Computed values

crystal & symmetry & system & theory & remark & result \\
\hline
NaLiNb2O6 & R3 & Zn substituting for Na, 1 in 4 & GGA-PBE & - & ΔE_sub 2.69 eV \\
RuNiGe2 & No. 31 & Ir_Ru center, 1/8 substitution & r²SCAN & - & unit cell dimension a 3.199 Å; cell length b 5.566 Å; unit-cell edge length c 6.362 Å; avg. dopant–NN distance (6 neighbors) 2.498 Å; lattice volume change on a per-atom basis 0.454 % \\
MoW3Se2Te6 & - & isolated sheet & HSE06 & doubtful: it includes the strain energy of another functional's geometry & enthalpy of mixing from the two-dimensional end members W2SeTe3 and Mo2SeTe3 of the same structure type 0.995 meV atom⁻¹ \\
ordered Zr0.5Ti0.5N & No. 166 & - & LDA & - & electronic DOS in a window of about ±0.2 eV centered on the Fermi energy 0.377 states/eV per atom \\